NaAlSi [P4/nmm], (100) surface, 6.2 Å film by r²SCAN => surface energy 0.77 J m-2
CaLaPd₄Ge₂ [P6̄m2], (112̄0) slab, 4.3 Å film by GGA-PBEsol => surface energy 1.03 J m-2
Nb₃Ag₂ [I4/mmm], (110) slab, 9.5 Å film by HISS (remark: doubtful: it includes the strain energy of another functional's geometry) => surface energy 1.85 J m-2
Ba₃Pd₄Zn₄ [I4̄3m], (001) slab, 7.9 Å film by MACE-MPA-0 (machine-learned potential) => surface energy 0.75 J m-2
MgScIr₂Ga₂ [P3̄m1], (112̄0) slab, 6.5 Å film by optB88-vdW (remark: doubtful: it includes the strain energy of another functional's geometry) => surface energy 1.66 J m-2
Co₅InAl₄ [P4/mmm], (110) slab, 8.0 Å film by DFT-LDA (remark: doubtful: it includes the strain energy of another functional's geometry) => surface energy 2.33 J m-2
Mg₄IrCu [P4/mmm], (101) slab, 9.1 Å film by PET-OMat-S (machine-learned potential) => surface energy 1.10 J m-2
TaMoSi₂C₄ [P3m1], (112̄0) slab, 4.7 Å film by PET-OMat-S (machine-learned potential) => surface energy 1.94 J m-2
AuSbS₂ [P1̄], (100) slab, 10.7 Å film by GGA-PBEsol => surface energy 0.22 J m-2
Y₃AuZn₂ [P4/mmm], (110) slab, 10.0 Å film by r2SCAN-L (remark: doubtful: it includes the strain energy of another functional's geometry) => surface energy 1.06 J m-2
NaO [Immm], (010) slab, 4.8 Å film by CHGNet 0.3.0 (machine-learned potential) => surface energy 0.29 J m-2
AgGaO₂ [Pna2₁], (010) slab, 3.5 Å film by r²SCAN => surface energy 1.09 J m-2